- YZr2N3 (I4/mmm), -1% biaxial strain in the (001) plane: DFT-PBEsol volume 12.3 Å³/atom
- Al4NAs2Sb (I-4): DFT-PBEsol lowest optical phonon at the zone centre (negative if imaginary) 95.08 cm⁻¹
- diiridium trioxide (R-3c): DFT-r2SCAN hole mass (harmonic mean over directions) 4.731 m_e
- LaBr2I (Cmcm): DFT-HSE06 (remark: doubtful: it relaxed to a cell whose proportions differ from the given one's by over 8%) elastic Debye temperature 104.9 K
- In2GaTeSe2 (P3m1): r2SCAN+SOC (remark: doubtful: the gap is so narrow that the bands may be inverted) hole mass (harmonic mean over directions) 0.259 m_e
- La3GeS2 (P-3m1): DFT-r2SCAN density of states within about 0.2 eV of the Fermi level 0.383 states/eV per atom, Drude plasma energy (mean over directions) 3.220 eV, Drude plasma energy (in the basal plane) 3.195 eV, Drude plasma energy (along c) 3.270 eV, resistivity times mean free path, ρλ (mean over directions) 24.74 10⁻¹⁶ Ω m², resistivity times mean free path, ρλ (in the basal plane) 25.25 10⁻¹⁶ Ω m²
- Pb4CGe3 (P3m1): HISS density of states within about 0.2 eV of the Fermi level 0.207 states/eV per atom
- D03 Mg3Y: HISS calculated band gap 0.00 eV